Computed values

Within PBE0-D3(BJ), gaseous Ti(NMe2)4(thf) (thf: tetrahydrofuran) is found to have a shortest Ti-N bond length (center to ligand) of 1.887 Å, a r_max(Ti–N), central atom to ligand of 1.917 Å, a Ti-O bond length (central atom to ligand) of 4.665 Å, an IAO atomic charge at the Ti center of 1.32 e and a Bader charge of the central Ti atom of 2.12 e. gaseous Ti(NCO)(NMe2)3 was studied in PBE0-D3(BJ), where its shortest Ti-N bond length (center to ligand) equals 1.875 Å, its r_max(Ti–N), central atom to ligand equals 1.958 Å, its IAO atomic charge at the Ti center equals 1.32 e and its Bader charge of the central Ti atom equals 2.13 e. Within r²SCAN, TiN (space group Fm-3m) (in compression along [111], other stresses relaxed) is found to have a smallest titanium–nitrogen separation at maximum stress between atoms that were neighbours at zero strain of 2.1 Å and a max. Ti-N interatomic distance at max. stress (zero-strain neighbor list) of 2.10 Å. Within PBE0-D3(BJ), gaseous Ti(NMe2)4(OMe2) is found to have a shortest Ti-N bond length (center to ligand) of 1.891 Å, a r_max(Ti–N), central atom to ligand of 1.913 Å, a Ti-O bond length (central atom to ligand) of 4.609 Å, an IAO atomic charge at the Ti center of 1.32 e and a Bader charge of the central Ti atom of 2.12 e. gaseous Ti(NMe2)2(OH)⁺ (singlet, cation of: bis(dimethylamido)(hydroxo)titanium) was studied in ωB97X-D3(BJ), where its min. Ti-N distance (centre to ligand) equals 1.813 Å, its max. central atom-ligand distance d(Ti-N) equals 1.833 Å, its titanium–oxygen distance equals 1.766 Å, its angle N-Ti-N equals 117 degrees, its smallest ∠(N–Ti–O) equals 112 degrees and its widest angle at titanium between Ti–N and Ti–O bonds equals 120 degrees. gaseous Ti(NHMe)4⁺ (doublet, cation of: tetrakis(methylamido)titanium) was studied in ωB97X-D3(BJ), where its min. Ti-N distance (centre to ligand) equals 1.848 Å, its max. central atom-ligand distance d(Ti-N) equals 2.106 Å, its θ_min(N–Ti–N) equals 100 degrees and its largest N–Ti–N bond angle equals 116 degrees. gaseous Ti(NEt2)2⁺ (doublet, rearranged, cation of: bis(diethylamido)titanium) was studied in ωB97X-D3(BJ), where its minimum Ti-N distance equals 1.855 Å. Within PBE0-D3(BJ), gaseous Ti(NEt2)4 is found to have a shortest Ti-N bond length (center to ligand) of 1.902 Å, a r_max(Ti–N), central atom to ligand of 1.918 Å, an IAO atomic charge at the Ti center of 1.32 e and a Bader charge of the central Ti atom of 2.12 e.